Computed values

With RPBE ΔSCF on r²SCAN+rVV10 geometries, we obtain for a surface Ru atom (bonded to O and 9 Ru, and to O of the adsorbate; 1.1 Å below the adsorbate-free surface's top heavy atom; one of 6 alike) beside intact adsorbed RuO4 on O(2×2)/Ru(0001) surface with hcp-site O at 1/4 ML coverage (0.99 nm⁻² coverage) (remark: its lab check passed, but had no case like this; partly dissociated, with a bond stretched by over 18%; at best metastable, as a reacted form is lower) a core-level Ru 3d5/2 binding energy (from the Fermi level, calibrated to one measured line) of 280.23 eV and a core-level Ru 3d5/2 binding-energy shift (relative to the substrate's own line) of 0.24 eV.